A (111) slab of SrAu4Cd2 (I4/mmm) was studied in r²SCAN, where its work function equals 3.72 eV.
Within r2SCAN+rVV10, a (100) slab of ScPd2Au (Pmmn) is found to have a work function of 4.54 eV.
A (210) slab of Ti2MoIr (Fm-3m) was studied in DFT-LDA, where its work function equals 4.25 eV.
A (102) slab of Ni2Te (P4/nmm) (no spin) was studied in r2SCAN+rVV10, where its work function equals 4.41 eV.
Within r²SCAN, the (100) surface of Pt2Ga (Pmma) is found to have a work function of 4.98 eV.
A (331) slab of ZrW2 (Fd-3m) was studied in GGA-PBEsol, where its work function equals 3.84 eV.
A (010) slab of Ca3Au3In (Cmcm) was studied in r²SCAN, where its work function equals 2.41 eV.
Within r²SCAN, a (105) slab of Sc3Se2S (Immm) is found to have a work function of 2.91 eV.
Within r²SCAN, a (21-30) slab of NiAs-type CuSn is found to have a work function of 4.38 eV.
A (10-10) slab of Sc3Au2Hg3 (P-62m) was studied in r²SCAN, where its work function equals 4.15 eV.
Within r²SCAN, a (210) slab of Lu2Pd2Sn (P4/mbm) is found to have a work function of 4.16 eV.
A (110) slab of LaZn3Ge (I4mm) was studied in r²SCAN, where its work function equals 3.62 eV.
A (110) slab of yttrium dialuminide (I4_1/amd) was studied in r²SCAN, where its work function equals 3.87 eV.
Within r²SCAN, a (150) slab of La2Pd4Ga3 (Cmce) is found to have a work function of 3.38 eV.
Within r2SCAN+rVV10, the (010) surface of NbW (Cmmm) is found to have a work function of 4.78 eV.
The (10-11) surface of Nb5Si3 (P63/mcm) was studied in GGA-PBEsol, where its work function equals 3.95 eV.
A (110) slab of Heusler Ru2FeSn was studied in r²SCAN, where its work function equals 4.47 eV.
The (112) surface of La3Ac (I4/mmm) was studied in r²SCAN, where its work function equals 3.14 eV.
A (11-21) slab of Ti6O (P-31m) was studied in r²SCAN, where its work function equals 4.02 eV.
Within r²SCAN, a (02-21) slab of Zr2Mn3Ir (R-3m) is found to have a work function of 4.07 eV.
A (010) slab of Hf3CP (Cmcm) was studied in r²SCAN, where its work function equals 4.36 eV.
Within r2SCAN+rVV10, a (101) slab of BaCuSb2 (P4/nmm) is found to have a work function of 4.30 eV.
Within RPBE, a (102) slab of tetrapalladium sulfide (P-42_1c) is found to have a work function of 4.80 eV.
The (100) surface of Hf4CN (I41md) was studied in r²SCAN, where its work function equals 3.55 eV.